tetragonal lead cadmium zinc selenide PbCdZn6Se8 (No. 111) was studied in HSE12s, where its calculated smallest valence-to-conduction band gap at the same k-point equals 2.124 eV.

monoclinic PbSn2GeSe2Te2 (No. 6) (+0.8% (001) biaxial strain) was studied in HISS, where its calculated smallest valence-to-conduction band gap at the same k-point equals 0.827 eV.

Within PBE0, zinc-blende magnesium selenide (-1.5% (110) biaxial strain) is found to have a calculated smallest valence-to-conduction band gap at the same k-point of 4.282 eV. In experiments on unstrained MgSe (zinc blende, F-43m), the band gap is 4.05 eV (300 K).

Within RS-DDH, rhombohedral potassium metaniobate (No. 160) (-0.5% (10-10) biaxial strain) is found to have a calculated smallest valence-to-conduction band gap at the same k-point of 4.772 eV.

BaBr3 (P-1) was studied in SOGGA11-X, where its calculated smallest valence-to-conduction band gap at the same k-point equals 4.683 eV.

Within RS-DDH, tetragonal ZrKCs2OCl5 (No. 107) is found to have a calculated smallest valence-to-conduction band gap at the same k-point of 6.920 eV.

Within DFT (LDA), tetragonal barium cadmium titanium selenide BaCdTiSe4 (No. 125) is found to have a calculated smallest valence-to-conduction band gap at the same k-point of 1.688 eV.

Within HISS, monoclinic magnesium cadmium zinc sulfide MgCdZn2S4 (No. 8) (+2.4% (001) biaxial strain) is found to have a calculated smallest valence-to-conduction band gap at the same k-point of 3.466 eV.

trigonal GaNaSbH (No. 156) was studied in DFT-HSE06, where its calculated smallest valence-to-conduction band gap at the same k-point equals 1.797 eV.

Within DFT-r2SCAN, trigonal magnesium zinc nitride MgZn2N2 (No. 164) (-1% (0001) biaxial strain) is found to have a calculated smallest valence-to-conduction band gap at the same k-point of 0.679 eV.

β-gallium sesquioxide (No. 12) (-2% (001) biaxial strain) was studied in r2SCAN+D3(BJ)-ATM, where its calculated smallest valence-to-conduction band gap at the same k-point equals 3.301 eV. As measured, unstrained Ga2O3 (β, monoclinic, C2/m) has a smallest direct gap of 4.76 eV.

LaH2Br (R-3m) was studied in DFT (LDA), where its calculated smallest valence-to-conduction band gap at the same k-point equals 2.092 eV.